Task: estimate the DD-r2SCANH with spin-orbit coupling result for defect chalcopyrite CdGa2Se4.
Answer: excess of the least direct gap over the band gap by DD-r2SCANH 0.00 eV

Q: What does DD-r2SCANH with spin-orbit coupling give for RhBO3 in P63/m?
A: The excess of the least direct gap over the band gap by DD-r2SCANH is 0.03 eV.

Q: What does DD-r2SCANH with spin-orbit coupling give for CaMgSn2O6 in R3?
A: The excess of the least direct gap over the band gap by DD-r2SCANH is 0.25 eV.

Q: What does DD-r2SCANH with spin-orbit coupling give for the rubidium sodium niobium oxide RbNa2Nb3O9 in Pmc21?
A: The excess of the least direct gap over the band gap by DD-r2SCANH is 0.16 eV.

Task: estimate the DD-r2SCANH result for NaLiSiO3 in Cc.
Answer: excess of the least direct gap over the band gap by DD-r2SCANH 0.23 eV

Task: estimate the DD-r2SCANH with spin-orbit coupling result for tetragonal BiOBr in P4/nmm.
Answer: excess of the least direct gap over the band gap by DD-r2SCANH 0.19 eV

Q: What does DD-r2SCANH with spin-orbit coupling give for Ag2HgSI2 in Cmc21?
A: The excess of the least direct gap over the band gap by DD-r2SCANH is 0.02 eV.

Task: estimate the DD-r2SCANH with spin-orbit coupling result for the potassium palladium phosphide K2PdP2 in Cmcm.
Answer: excess of the least direct gap over the band gap by DD-r2SCANH 0.07 eV

Q: What does DD-r2SCANH give for NaSi2P3 in Cmc21?
A: The excess of the least direct gap over the band gap by DD-r2SCANH is 0.06 eV.

Q: What does DD-r2SCANH with spin-orbit coupling give for In3AsSe3 in R3m?
A: The excess of the least direct gap over the band gap by DD-r2SCANH is 0.04 eV.

Task: estimate the DD-r2SCANH with spin-orbit coupling result for CsCaICl2 in I4/mcm.
Answer: excess of the least direct gap over the band gap by DD-r2SCANH 0.00 eV

Q: What does DD-r2SCANH with spin-orbit coupling give for alpha-PbSnF4?
A: The excess of the least direct gap over the band gap by DD-r2SCANH is 0.08 eV.

Q: What does DD-r2SCANH with spin-orbit coupling give for the zirconium tin nitride ZrSnN2 in R3m?
A: The excess of the least direct gap over the band gap by DD-r2SCANH is 0.78 eV.

Task: estimate the DD-r2SCANH with spin-orbit coupling result for the rubidium sodium titanium oxide RbNaTiO3 in C2/c.
Answer: excess of the least direct gap over the band gap by DD-r2SCANH 0.08 eV

Task: estimate the DD-r2SCANH result for B1 MgO.
Answer: excess of the least direct gap over the band gap by DD-r2SCANH 0.00 eV

Task: estimate the DD-r2SCANH with spin-orbit coupling result for the rubidium calcium bromide RbCaBr3 in Pnma.
Answer: excess of the least direct gap over the band gap by DD-r2SCANH 0.00 eV

Q: What does DD-r2SCANH with spin-orbit coupling give for pyrochlore Lu2Ge2O7 in Fd-3m?
A: The excess of the least direct gap over the band gap by DD-r2SCANH is 0.19 eV.

Task: estimate the DD-r2SCANH with spin-orbit coupling result for SbAsO4 in P21/m.
Answer: excess of the least direct gap over the band gap by DD-r2SCANH 0.27 eV

Task: estimate the DD-r2SCANH with spin-orbit coupling result for CsTaO3 in R3m.
Answer: excess of the least direct gap over the band gap by DD-r2SCANH 0.14 eV

Q: What does DD-r2SCANH give for Ca2PCl in R-3m?
A: The excess of the least direct gap over the band gap by DD-r2SCANH is 0.37 eV.

Task: estimate the DD-r2SCANH with spin-orbit coupling result for the sodium strontium lanthanum fluoride NaSrLaF6 in P3.
Answer: excess of the least direct gap over the band gap by DD-r2SCANH 0.00 eV

Task: estimate the DD-r2SCANH with spin-orbit coupling result for Ga3SbP2 in Imm2.
Answer: excess of the least direct gap over the band gap by DD-r2SCANH 0.05 eV

Q: What does DD-r2SCANH give for K5Ti3O6F5 in P21?
A: The excess of the least direct gap over the band gap by DD-r2SCANH is 0.00 eV.

Q: What does DD-r2SCANH with spin-orbit coupling give for LaCd2SbO6 in P42/n?
A: The excess of the least direct gap over the band gap by DD-r2SCANH is 0.00 eV.

Q: What does DD-r2SCANH with spin-orbit coupling give for MgSnSe2 in R-3m?
A: The excess of the least direct gap over the band gap by DD-r2SCANH is 0.26 eV.

Q: What does DD-r2SCANH with spin-orbit coupling give for BeGa2O4 in Fd-3m?
A: The excess of the least direct gap over the band gap by DD-r2SCANH is 0.00 eV.

Q: What does DD-r2SCANH with spin-orbit coupling give for K3SbS4 in Cmc21?
A: The excess of the least direct gap over the band gap by DD-r2SCANH is 0.00 eV.

Task: estimate the DD-r2SCANH with spin-orbit coupling result for Tl2SeO3 in P-3.
Answer: excess of the least direct gap over the band gap by DD-r2SCANH 0.20 eV

Task: estimate the DD-r2SCANH with spin-orbit coupling result for barite-type SrBeF4.
Answer: excess of the least direct gap over the band gap by DD-r2SCANH 0.00 eV

Q: What does DD-r2SCANH with spin-orbit coupling give for Cs2AgGeCl5 in Ima2?
A: The excess of the least direct gap over the band gap by DD-r2SCANH is 0.09 eV.

Task: estimate the DD-r2SCANH with spin-orbit coupling result for TiWO2(PO4)2 in P4/n.
Answer: excess of the least direct gap over the band gap by DD-r2SCANH 0.16 eV

Q: What does DD-r2SCANH with spin-orbit coupling give for La2GeF2 in P-3m1?
A: The excess of the least direct gap over the band gap by DD-r2SCANH is 0.29 eV.